Calculated properties

- Ga2NAs (P3m1): r2SCAN wavenumber of the lowest-lying optical phonon at the Brillouin zone centre (negative if imaginary) 52.49 cm-1
- Ti2PtAuIn2 (P-6m2, no. 187): HSE06 wavenumber of the lowest-lying optical phonon at the Brillouin zone centre (negative if imaginary) 55.41 cm-1
- V4SiS8 (F-43m, no. 216): PBEsol wavenumber of the lowest-lying optical phonon at the Brillouin zone centre (negative if imaginary) -62.49 cm-1
- CaMgZn2Al (I-4m2, no. 119), biaxially strained by +0.75% in the (001) plane: HSE06 wavenumber of the lowest-lying optical phonon at the Brillouin zone centre (negative if imaginary) 102.1 cm-1